* Li2MgGe (lithium magnesium germanide) (space group Fm-3m): DFT (r2SCAN) net spin moment 0.00 Bohr magnetons per atom
* D022 vanadium trialuminide (space group I4/mmm): DFT (r2SCAN) net spin moment 0.00 Bohr magnetons per atom
* Ir4HgP12 (iridium mercury phosphide) (space group Im-3): DFT (r2SCAN) net spin moment 0.00 Bohr magnetons per atom
* LaRuGeSi (space group Cmcm): DFT (r2SCAN) net spin moment 0.00 Bohr magnetons per atom
* Y3IrI3 (yttrium iridium iodide) (space group P63/mcm): r²SCAN+rVV10 net spin moment 0.00 Bohr magnetons per atom
* NaHgSb (sodium mercury antimonide) (space group F-43m): DFT (r2SCAN) net spin moment 0.00 Bohr magnetons per atom
* InI (space group Cmcm): HSE06+D3 net spin moment 0.00 Bohr magnetons per atom
* Zr3CdAl intermetallic (space group Cmcm): DFT (r2SCAN) net spin moment 0.00 Bohr magnetons per atom
* Mg3Ge (space group Fm-3m): DFT (r2SCAN) net spin moment 0.00 Bohr magnetons per atom
* NaAuBi intermetallic (space group F-43m): DFT (r2SCAN) net spin moment 0.00 Bohr magnetons per atom
* HgZn4Te5 (space group Imm2): r²SCAN+rVV10 net spin moment 0.00 Bohr magnetons per atom
* BaGa2Ge2O8 (space group C2/c): DFT (r2SCAN) net spin moment 0.00 Bohr magnetons per atom
* 2H-cadmium(II) iodide: DFT (r2SCAN) net spin moment 0.00 Bohr magnetons per atom
* Li5Hg3 intermetallic (space group P63/mcm): r²SCAN+rVV10 net spin moment 0.00 Bohr magnetons per atom
* Sb2O3(TeO3) (space group P21): DFT (r2SCAN) net spin moment 0.00 Bohr magnetons per atom
* Cs3CoCl6 (space group Fm-3m): r²SCAN+rVV10 net spin moment 0.00 Bohr magnetons per atom
* nevskite (bismuth monoselenide): DFT (r2SCAN) net spin moment 0.00 Bohr magnetons per atom
* MgMo2CH4 (space group P-3m1): DFT (r2SCAN) net spin moment 0.00 Bohr magnetons per atom
* CdSb2O6 (space group P-31m): DFT (PBE) net spin moment 0.00 Bohr magnetons per atom
* MoMnGe (space group F-43m): DFT (r2SCAN) net spin moment 0.33 Bohr magnetons per atom
* KZn(CO3)F (space group P-6c2): DFT (r2SCAN) net spin moment 0.00 Bohr magnetons per atom
* ScRh3Be intermetallic (space group Pm-3m): DFT (r2SCAN) net spin moment 0.00 Bohr magnetons per atom
* YCCl (space group P21/c): r²SCAN+rVV10 net spin moment 0.00 Bohr magnetons per atom
* TlLuS2 (thallium lutetium sulfide) (space group R-3m): DFT (r2SCAN) net spin moment 0.00 Bohr magnetons per atom
* La2OsI2 (lanthanum osmium iodide) (space group R-3m): rev-vdW-DF2 net spin moment 0.00 Bohr magnetons per atom
* Hf2WRe2Os intermetallic (space group P4/mmm): DFT (r2SCAN) net spin moment 0.00 Bohr magnetons per atom
* ordered SnBr1.5Cl1.5 (space group R3): r²SCAN+rVV10 net spin moment 0.00 Bohr magnetons per atom
* La3Sb (lanthanum antimonide) (space group P63/mmc): DFT (r2SCAN) (remark: the magnetic order is undecided) net spin moment 0.13 Bohr magnetons per atom
* WOSBr6 (space group P1): r²SCAN+rVV10 net spin moment 0.00 Bohr magnetons per atom
* LiSrAuBiAs (space group P4/nmm): DFT (PBE) net spin moment 0.00 Bohr magnetons per atom
* CaPa2N4 (space group Pnma): DFT (r2SCAN) net spin moment 0.00 Bohr magnetons per atom
* low carnegieite (NaAlSiO4): r²SCAN+rVV10 net spin moment 0.00 Bohr magnetons per atom